Calculated properties

1. CdMg3O4 [Cmmm]: HISS calculated widest gap near the Fermi level 5.094 eV, calculated gap between filled and empty levels 5.094 eV